Crystal & Symmetry & Functional & Remark & Result \\
\hline
Ag$_{2}$AuGa & P4/mmm & r2SCAN meta-GGA & - & ρ × λ (worst axis) 9.98 ×10⁻¹⁶ Ω m² \\
Al2(SeO3)3·6H2O & P-62c & r2SCAN+rVV10 shifted to the HSE06 gap & - & direct-transition absorption onset at α = 1 × 10⁴ cm⁻¹ 6.45 eV; calculated absorption onset relative to the band gap 0.04 eV; direct-transition absorption onset at α = 10 × 10⁴ cm⁻¹ 6.79 eV; direct contribution to the absorption coefficient at 589 nm 0.00 per μm; limiting efficiency of a 0.5-micrometre-thick solar cell based on the direct absorption spectrum 0.0 % \\
Mo$_{4}$TiV & C2/m & r2SCAN meta-GGA & - & bulk modulus 224 GPa \\
As$_{2}$NbO$_{8}$Tl & P-3m1 & r2SCAN meta-GGA & - & d$_{NN}$(As–O) 1.62 Å; d$_{NN}$(Nb–O) 1.96 Å; d$_{NN}$(Tl–O) 3.18 Å \\
AtTe$_{4}$V & P-1 & r2SCAN+rVV10 & - & hull distance 56 meV per atom; density 6.40 g/cm^3; E$_{form}$ (SOC) -0.215 eV atom⁻¹ \\
CmPO$_{4}$ & P2$_{1}$/c & r2SCAN meta-GGA & - & max. atomic-sphere spin moment m$_{s}$ 6.52 μ_B; E(best non-AM order) − E(best AM order) -0.3 meV per magnetic atom \\
Fe$_{2}$FrTe$_{3}$ & Cmcm & r2SCAN+rVV10 & - & max. atomic-sphere spin moment m$_{s}$ 3.22 μ_B; E(best non-AM order) − E(best AM order) -3.0 meV per magnetic atom \\
AcSbO4 & P21/c & r2SCAN meta-GGA & - & Sb 5p PDOS per atom integrated over occupied states 1.1; occupied Sb 5p band centre relative to the VBM -4.26 eV; O 2p PDOS per atom integrated over occupied states 4.9; occupied O 2p band centre relative to the VBM -1.95 eV \\
Pd$_{2}$SnTi$_{2}$ & R-3m & r2SCAN meta-GGA & - & d$_{NN}$(Ti–Pd) 2.71 Å; d$_{NN}$(Pd–Sn) 2.78 Å \\
SrPt2Zn2 & I4/mmm & r2SCAN meta-GGA & - & DOS at E$_{F}$ 0.32 per eV per atom \\
NH4TlCl4 & I4_1/a, no. 88 & r2SCAN+rVV10 & - & H 1s PDOS per atom integrated over occupied states 0.5; occupied H 1s band centre relative to the VBM -6.93 eV; Cl 3p PDOS per atom integrated over occupied states 5.4; occupied Cl 3p band centre relative to the VBM -0.93 eV \\
Li$_{2}$NbO$_{3}$ & Immm & r2SCAN meta-GGA & metallic, and in good metals electrons carry most of the heat & ratio of bulk to shear moduli (K/G) 1.48; longitudinal acoustic velocity 7.78 km s⁻¹; transverse wave speed c$_{T}$ 4.64 km s⁻¹; Debye sound velocity v$_{D}$ 5.13 km s⁻¹; T$_{Debye}$ 731 K; κ$_{L}$,min 2.2 W/(m·K) \\